DFT results

## Mn₃Ir(111) slab (Pm3̄m), 4.1 Å thick
v2-sregTM results
remark: doubtful: the cells may be in different spin or electronic states, so their differences needn't come from the stated change
net magnetic moment μ: 0.00 μB per atom

## Ti3Ru (Fm-3m), (110) surface, 11.0 Å film
BEEF-vdW results
net magnetic moment μ: 0.45 μB per atom

## EuIn4 (C2/m)
HSE06 results
net magnetic moment μ: 1.42 μB per atom

## MnNi5Al2 (I4/mmm)
MGGAC results
net magnetic moment μ: 0.70 μB per atom

## HfZrRuCo(110) slab (F4̄3m), 9.0 Å thick
LDA results
net magnetic moment μ: 0.00 μB per atom

## NiCu₅(101̄0) slab (P3̄m1), 8.7 Å thick
HSE06 results
net magnetic moment μ: 0.15 μB per atom

## Fe₂Co₅Ge(100) slab (Pbam), 7.3 Å thick
PBEsol results
net magnetic moment μ: 1.49 μB per atom

## CoNi₃Cu₂ (P4mm)
LDA results
net magnetic moment μ: 0.48 μB per atom